Computed values

| formula | space group | functional | G [GPa] | Young's modulus (Y) [GPa] |
|---|---|---|---|---|
| U$_{4}$Co$_{3}$Ni | R3m | r2SCAN meta-GGA | 118 | 291 |
| B2 CsAu | - | r2SCAN meta-GGA | 8 | 20 |
| CrWO$_{4}$ | Cmmm | r²SCAN+U | 124 | 318 |
| Mg$_{5}$VO$_{6}$ | R-3m | r2SCAN meta-GGA | 128 | 307 |
| SmMn$_{2}$Si$_{2}$ | I4/mmm | r2SCAN meta-GGA | 69 | 166 |
| WFeSi | F-43m | DFT (PBEsol) | 130 | 333 |
| MnPd$_{2}$ | P4/mmm | r2SCAN meta-GGA | 66 | 174 |
| AgInS$_{2}$ | Fd-3m | r2SCAN meta-GGA | 29 | 77 |
| TbV$_{4}$Fe$_{8}$ | I4/mmm | r2SCAN meta-GGA | 71 | 182 |
| Np2Pt2Bi | P4/mbm | r2SCAN meta-GGA | 33 | 90 |
| V$_{3}$(PO$_{4}$)$_{2}$ | C2/m | r²SCAN+U | 86 | 217 |
| Pr$_{3}$Ru$_{2}$O$_{8}$ | P4/mmm | r2SCAN meta-GGA | 66 | 171 |